Crystal & Symmetry & Method & Interband ε2 (0.5 eV) & Interband ε2 (0.75 eV) & Interband ε2 (1 eV) & Interband ε2 (1.25 eV) & Interband ε2 (1.5 eV) & Interband ε2 (2 eV) \\
\hline
Yb2PtGe6 & Amm2, #38 & DFT (r2SCAN) & 95 & 66 & 35 & 29 & 25 & 17 \\